First-principles data

the reaction NH* → H* + N* on Ru(10-15) | rev-vdW-DF2 (remark: this method missed its lab check) | activation barrier from the adsorbed reactant: 1.06 eV
loss of one O atom from adsorbed CH3O to the surface, forming CH3* and O*, on Si-terminated MoSi2(112) in the tetragonal phase | optB88-vdW//rev-vdW-DF2 (remark: the same calculation in rev-vdW-DF2 missed its lab check) | activation barrier from the adsorbed reactant: 1.93 eV
the reaction SiHF* → SiF* + H* on Mo(110) | r2SCAN+rVV10//rev-vdW-DF2 (remark: the same calculation in rev-vdW-DF2 missed its lab check) | activation barrier from the adsorbed reactant: 0.14 eV
SiHF(a) → SiH(a) + F(a) on Si-terminated C54-TiSi2(111) with 17.6 atoms/nm² of predeposited Si, lateral cell area: 1.36 nm² | r2SCAN+rVV10//rev-vdW-DF2 (remark: the same calculation in rev-vdW-DF2 missed its lab check on clean surfaces' barriers; the surface itself rearranges; the layer rearranges into a lower form than its reference; the layer has a lower arrangement that the search missed; the search may have missed a lower arrangement of the layer) | activation barrier from the adsorbed reactant: 1.23 eV
the reaction IrO(CH2CHCHCH2)* → IrO* + CH2CHCHCH2* on Ir(111) | rev-vdW-DF2 (remark: this method missed its lab check) | activation barrier from the adsorbed reactant: 0.49 eV
reaction Me-amd* → CH3CNCH3* + CH3N* on Al/Sc-terminated Al3Sc(111), Me-amd: N,N'-dimethylacetamidinate | rev-vdW-DF2 (remark: this method missed its lab check) | activation barrier from the adsorbed reactant: 0.32 eV
surface reaction AlH(CH3)2(a) → AlH(CH3)(a) + CH3(a) on Al-terminated θ-CuAl2(001) in the presence of preadsorbed Cu (21.9 atoms nm⁻²), lateral cell area: 1.46 nm² | rev-vdW-DF2 (remark: this method missed its lab check on clean surfaces' barriers; the surface itself rearranges; the layer rearranges into a lower form than its reference; it may split as it lands; the layer has a lower arrangement that the search missed; counts from the reactant's rearranged layer; the top may be too high, as its layer is in a higher form than the reactant's; the layer is metastable) | activation barrier from the adsorbed reactant: 0.58 eV
the reaction CH2CH* → CH2* + CH* on Rh(211) | RPBE//rev-vdW-DF2 | activation barrier from the adsorbed reactant: 1.13 eV
elementary step *CH3CH2CH → *CH3CH2C + *H on the Ni/Si-terminated (010) facet of NiSi in the cell setting with b < a < c | optB88-vdW//rev-vdW-DF2 (remark: the same calculation in rev-vdW-DF2 missed its lab check) | activation barrier from the adsorbed reactant: 0.91 eV
reaction CH2OH* → HCHO* + H* on Ru/Si-terminated CsCl-type RuSi(110) | r2SCAN+rVV10//rev-vdW-DF2 (remark: the same calculation in rev-vdW-DF2 missed its lab check) | activation barrier from the adsorbed reactant: 0.77 eV
surface reaction Al(CH3)BrCl* → Al(CH3)Cl* + Br* on the Al-terminated γ-TiAl(110) surface | RPBE//rev-vdW-DF2 | activation barrier from the adsorbed reactant: 0.14 eV | energy of the transition state relative to the gas-phase reactant: -0.83 eV
dissociation of adsorbed RhH(CO)2 into adsorbed Rh(CO)2 and H on the Al/Rh-terminated RhAl(110) surface | r2SCAN+rVV10//rev-vdW-DF2 (remark: the same calculation in rev-vdW-DF2 missed its lab check) | activation barrier from the adsorbed reactant: 0.17 eV
reaction SiHBr2* → SiBr2* + H* on Si-terminated ZrSi2(021) (axes c < a < b) | RPBE//rev-vdW-DF2 | activation barrier from the adsorbed reactant: 0.46 eV
Ni–ring bond cleavage on Si-terminated NiSi2(111) (Ni(cyclo[C(CHCH3)CHCHCHCH])* → Ni* + cyclo[C(CHCH3)CHCHCHCH]*) | optB88-vdW//rev-vdW-DF2 (remark: the same calculation in rev-vdW-DF2 missed its lab check; a bond is so stretched that an adsorbate may be little more than its pieces) | activation barrier from the adsorbed reactant: 0.07 eV